First-principles data

Crystal, Space group, System, Theory, Remark, Result
monoclinic ordered Ga₀.₄Al₀.₆As, "Cm, monoclinic", 2 GPa, DFT (PBEsol), -, static k value 12.6
cubic ordered FrBa₀.₅Sr₀.₅F₃, "Fm3̄m, cubic", "ε_biax = +2% in the (111) plane, all other strains zero", HSE06 hybrid DFT, -, theoretical minimum direct band gap 7.347 eV; strain energy 4.727 meV/atom; average in-plane stress (tensile positive) 1.502 GPa
orthorhombic BaPdSb₂, "Cmcm, orthorhombic", -, HSE06 hybrid DFT, -, heat of formation -0.95 eV atom⁻¹
tetragonal Rh₂TaZn, "I4/mmm, tetragonal", -, DFT (PBEsol), -, electron-phonon resistivity at 300 K 12.1 μΩ-cm
rhombohedral AsCuNa₅Sb, "R3m, rhombohedral", -, r2SCAN meta-GGA, -, heat of formation -0.46 eV atom⁻¹
trigonal CdI₆Pb₂, "P3̄1m, trigonal", -, r2SCAN+D3(BJ), without LO-TO splitting, highest optical phonon frequency at Γ 120 cm^-1
rhombohedral Cl₃NaZn, "R3̄, rhombohedral", -, HISS, -, electron effective mass 0.40 m_0
monoclinic Bi₃Cs₃SSe₃Te₂, "Cm, monoclinic", -, HSE06 hybrid DFT, -, theoretical band-gap energy 1.60 eV
cubic magnesium hexafluorotitanate, "Fm3̄m, cubic", -, DFT (PBEsol), -, static k value 6.2
monoclinic BiSbTe₆Y₂, "Pm, monoclinic", -, SevenNet-0 (machine-learned potential), -, heat of formation -0.77 eV atom⁻¹
Zr2Ti2PbSb, I4mm, -, r2SCAN meta-GGA, without LO-TO splitting, highest optical phonon frequency at Γ 289 cm^-1
orthorhombic BeHg₃S₂Se₂, "Fmm2, orthorhombic", -1% equibiaxial strain in (001), DFT (PBEsol), without LO-TO splitting, highest optical phonon frequency at Γ 524 cm^-1